compound	space group	method	result
Zr2(PO4)3	Pbcn	r2SCAN	average Bader volume of Zr 10.0 Å^3; average Bader volume of P 2.8 Å^3; average Bader volume of O 17.6 Å^3
monoclinic La3CS2	C2/c, monoclinic	r2SCAN	free-carrier plasma frequency 3.25 eV; RMS Fermi velocity 5.68 ×10⁵ m/s; resistivity–mean free path product (ρλ) 27.1 ×10⁻¹⁶ Ω m²; lowest plasma frequency ωp 2.95 eV; highest plasma frequency ωp in any direction 3.48 eV; resistivity × MFP along the best axis 23.1 ×10⁻¹⁶ Ω m²
orthorhombic La2PtAg3	Pmm2, orthorhombic	r2SCAN	lanthanum 5d density of states at the Fermi energy per eV per lanthanum atom 1.24; lanthanum 4f density of states at the Fermi energy per eV per lanthanum atom 0.14; platinum 5d density of states at the Fermi energy per eV per platinum atom 0.17; silver 4d density of states at the Fermi energy per eV per silver atom 0.042
monoclinic Cs2RbPaO4	P2/m, monoclinic	r2SCAN shifted to the HSE06 gap	refractive index n (λ → ∞) 1.84; ion-clamped dielectric constant 3.38; index of refraction at 589 nm 1.87; long-wavelength refractive-index anisotropy 0.087; birefringence value (Δn) at λ = 589 nm 0.093; Abbe number 34
hexagonal Ca4Rh2CuZn	P-6m2, hexagonal	r2SCAN+rVV10	width of the hyperbolic frequency range 0.00 eV; average interband ε₂ between 800 and 2500 nm 23
orthorhombic SrNb2F11	Ibam, orthorhombic	r2SCAN	4d-projected electron count per Nb site in the occupied bands 2.3; band center ε_4d − EF of occupied Nb states -7.44 eV; 2p-projected electron count per F site in the occupied bands 5.5; band center ε_2p − EF of occupied F states -6.69 eV
tetragonal MgTaPd2	P4/mmm, tetragonal	r2SCAN	real permittivity ε′ at 633 nm -7.8; imaginary dielectric function ε2(633 nm) 17
monoclinic CuPd3F9	Cc, monoclinic	HSE06	calculated energy band gap 2.50 eV